Computed values

Ta(NMe2)5 adsorbed on bare Ge(100), with buckled dimers (p(2×2)), molecular adsorption, coverage 0.78 nm⁻² by HSE06-D3//r2SCAN+rVV10 (remark: the same calculation in r2SCAN+rVV10 missed its lab check; partly dissociated, with a bond stretched by over 18%; at best metastable, as a reacted form is lower in r2SCAN+rVV10) -> Ead (negative values indicate attraction to the surface) -1.69 eV
acetylacetone (Hacac) adsorbed on the Mo(321) surface, Hacac: acetylacetone (enol) by rev-vdW-DF2 (remark: this method missed its lab check) -> adsorption energy, with more negative values meaning stronger binding -2.89 eV, formation energy w.r.t. CH4(g) + H2O(g) + H2(g) 2.40 eV
TaCl5 adsorbed on bare α-quartz SiO2(0001), closed by siloxane bridges, coverage 0.70 per nm², intact by RPBE-D3//r2SCAN+rVV10 (remark: not checked against measurements) -> Ead (negative values indicate attraction to the surface) -0.44 eV
EtSH adsorbed on bare NiAl(110), coverage 1.08 per nm², intact by vdW-DF2 (remark: the same calculation in r2SCAN+rVV10 missed its lab check) -> Ead (negative values indicate attraction to the surface) -0.31 eV
AlMe3 adsorbed on bare anatase TiO2(101), molecular adsorption, coverage 0.86 nm⁻² by rev-vdW-DF2//r2SCAN+rVV10 (remark: not checked against measurements; counts from the monomer, though the vapour can be largely dimers) -> Ead (negative values indicate attraction to the surface) -1.37 eV
aniline adsorbed on bare Si(100), with buckled dimers (p(2×2)), molecular adsorption, coverage 0.85 nm⁻² by RPA+rSE@PBEsol//r2SCAN+rVV10 (remark: this method missed its lab check) -> Ead (negative values indicate attraction to the surface) -2.27 eV
HfI4 adsorbed on β-Si3N4(0001) with 6.0 F and 6.0 NH per nm², coverage 0.67 per nm², intact by RPBE-D3//r2SCAN+rVV10 (remark: not checked against measurements) -> Ead (negative values indicate attraction to the surface) -0.55 eV
Al(N(CH3)2)Br2 on the Al/Sc-terminated Al3Sc(111) surface by optB88-vdW//rev-vdW-DF2 (remark: the same calculation in rev-vdW-DF2 missed its lab check) -> adsorption energy, with more negative values meaning stronger binding -2.15 eV, reaction energy of formation from solid aluminum and the gases HBr, CH4, NH3 and H2 -2.96 eV
adsorbed CH3NCH2 on Al-terminated RuAl(100) by optB88-vdW//rev-vdW-DF2 (remark: the same calculation in rev-vdW-DF2 missed its lab check) -> adsorption energy, with more negative values meaning stronger binding -1.72 eV, formation energy w.r.t. CH4(g) + NH3(g) + H2(g) 1.33 eV
SiH3Cl(ads) on Si-terminated MoSi2(112), tetragonal phase by RPBE//rev-vdW-DF2 (remark: the same calculation in rev-vdW-DF2 missed its lab check) -> adsorption energy, with more negative values meaning stronger binding 0.14 eV, formation energy w.r.t. SiH4(g) + HCl(g) + H2(g) -0.54 eV
SiCl4 on unpassivated TaC(100), molecular adsorption, coverage 0.78 nm⁻² by r2SCAN+rVV10 (remark: this method missed its lab check) -> Ead (negative values indicate attraction to the surface) -2.39 eV
Ti(CH3CH(CH3)O)4 on Al-terminated Al3Ti(110) by r2SCAN+rVV10//rev-vdW-DF2 (remark: the same calculation in rev-vdW-DF2 missed its lab check) -> adsorption energy, with more negative values meaning stronger binding -3.49 eV, E_f (vs. Ti(s), CH4(g), H2O(g), H2(g)) 1.60 eV
CpH adsorbed on Al-terminated γ-TiAl(110) by optB88-vdW//rev-vdW-DF2 (remark: the same calculation in rev-vdW-DF2 missed its lab check) -> adsorption energy, with more negative values meaning stronger binding -0.69 eV, reaction energy of formation from gaseous CH4 and gaseous H2 5.29 eV
octafluorocyclobutane adsorbed on Si0.5Ge0.5(100)-(2×1), with one Cl on each dimer atom, molecular adsorption, coverage 0.82 nm⁻² by RPBE-D3//r2SCAN+rVV10 (remark: not checked against measurements; one random arrangement of the alloy) -> Ead (negative values indicate attraction to the surface) -0.13 eV
AlMe2(OiPr) adsorbed on bare monoclinic HfO2(-111), coverage 0.76 per nm², intact by HSE06-D3//r2SCAN+rVV10 (remark: not checked against measurements; counts from the monomer, though the vapour can be largely dimers) -> Ead (negative values indicate attraction to the surface) -3.62 eV
1-methoxy-2-methyl-2-propanol adsorbed on hydroxylated α-Al2O3(0001), with 15.3 bridging OH per nm², molecular adsorption, coverage 0.73 nm⁻² by ωB97M-V//r2SCAN+rVV10 (remark: not checked against measurements) -> Ead (negative values indicate attraction to the surface) -1.04 eV